First-principles data

bare Cu(111), reaction RuO4 → RuO3* + O* at a full inhibitor layer of butyl(dimethylamino)dimethylsilane (bound by SiMe2(nBu)(NMe2) → SiC8H20N* + ½ H2; 1.3 per nm²), less one molecule per cell,, 1.48 nm² cell, gas at 10 Pa by transition-state theory on optB88-vdW//r2SCAN+rVV10 (remark: not checked against measurements; the product can fall back, so it assumes a further step that takes 1 s; with estimated vibrations) → log10 of net reaction events per site per second at 150 °C, disregarding competing reactions -4.8, log10 of net reaction events per site per second at 250 °C, disregarding competing reactions -3.7, log10 of net reaction events per site per second at 350 °C, disregarding competing reactions -3.0
Ru(0001) (clean surface), reaction Ru(acac)3 → Ru(acac)2* + acac* (Ru(acac)3 = tris(acetylacetonato)ruthenium) at a full inhibitor layer of acetic acid (bound by AcOH → C2H3O2* + ½ H2; 7.6 per nm²), 1.57 nm² periodic slab, gas held at 10 Pa by transition-state theory on optB88-vdW//r2SCAN+rVV10 (remark: not checked against measurements; a surface atom is drawn up, over an unknown barrier; from a constrained structure, not a true saddle; the final products' energy is unknown; with estimated vibrations) → log10 of net reaction events per site per second at 150 °C, disregarding competing reactions -60.1, log10 of net reaction events per site per second at 250 °C, disregarding competing reactions -50.0, log10 of net reaction events per site per second at 350 °C, disregarding competing reactions -43.1
bare TiN(100) surface, reaction Ru(EtCp)2 → C14H17Ru* + H* (by C-H scission, on the surface's metal atoms; Ru(EtCp)2 = bis(ethylcyclopentadienyl)ruthenium) at a full inhibitor layer of benzaldehyde (bound by benzaldehyde → benzaldehyde*; 2.2 per nm²), 1.78 nm² periodic slab, gas held at 10 Pa by transition-state theory on optB88-vdW//r2SCAN+rVV10 (remark: not checked against measurements; assumes that the H is carried off; from a constrained structure, not a true saddle; other bonds change too; with estimated vibrations) → log10 of net reaction events per site per second at 150 °C, disregarding competing reactions -8.9, log10 of net reaction events per site per second at 250 °C, disregarding competing reactions -7.4, log10 of net reaction events per site per second at 350 °C, disregarding competing reactions -6.4
Mo(110) (clean surface), reaction MoO2Cl2 → MoO2Cl2* (between the inhibitors) at a full inhibitor layer of octylphosphonic acid (bound by OctPO3H2 → PC8H18O3* + ½ H2; 5.9 per nm²), less one molecule per cell,, 1.54 nm² periodic slab, gas held at 10 Pa by transition-state theory on optB88-vdW//r2SCAN+rVV10 (remark: not checked against measurements; a product has no bond to the surface, and might desorb; from a constrained structure, not a true saddle; other bonds change too; the reference layer relaxed to a lower form; the top may be a constrained point on the way into the layer; with estimated vibrations) → log10 of net reaction events per site per second at 250 °C, disregarding competing reactions -6.0, log10 of net reaction events per site per second at 400 °C, disregarding competing reactions -4.8, log10 of net reaction events per site per second at 550 °C, disregarding competing reactions -4.0